First-principles data

[r2SCAN+rVV10] LaZnInSe3 (space group Pnma): atomic volume = 26.4 Å^3/atom
[r2SCAN+rVV10] K3CmAs2S8 (space group C2/c): absolute local spin moment on curium including SOC = 6.56 μB, total spin magnetic moment with spin-orbit coupling = 6.84 μB per formula unit
[r2SCAN+U] NiCr7O12 (space group R3c): orbital-resolved DOS at EF for Ni 3d (eV⁻¹ per Ni atom) = 0.26, orbital-resolved DOS at EF for Cr 3d (eV⁻¹ per Cr atom) = 0.37, orbital-resolved DOS at EF for O 2p (eV⁻¹ per O atom) = 0.18
[DFT (r2SCAN)] SmAu2Al2 (space group P4/nmm): orbital-resolved DOS at EF for Sm 5d (eV⁻¹ per Sm atom) = 0.91, orbital-resolved DOS at EF for Au 5d (eV⁻¹ per Au atom) = 0.095, orbital-resolved DOS at EF for Al 3p (eV⁻¹ per Al atom) = 0.38
[DFT (r2SCAN)] Ca6RhPd5 (space group Cmmm): mean Bader basin volume V_Bader of Ca = 13.3 Å³, mean Bader basin volume V_Bader of Rh = 29.5 Å³, mean Bader basin volume V_Bader of Pd = 28.8 Å³
[r2SCAN+U] CdCoSnO4 (space group Imma): maximum local spin magnetic moment μ_spin within a sphere = 2.62 μB, energy of the lowest competing magnetic order relative to the lowest altermagnetic order = -3.5 meV per magnetic atom
[DFT (r2SCAN)] Bi6O8F (space group R-3): main component Vzz of the EFG tensor at Bi = -28.7 ×10²¹ V/m², asymmetry parameter of the electric field gradient at Bi = 0.22, absolute value of eQV_zz/h at the bismuth nucleus = 293 MHz, highest ν_NQR(Bi) = 48.6 MHz, main component Vzz of the EFG tensor at F = 0.04 ×10²¹ V/m², asymmetry parameter of the electric field gradient at F = 0.00
[r2SCAN+U] Ba3Cu2Al2F16 (space group P21): calculated Eg = 3.31 eV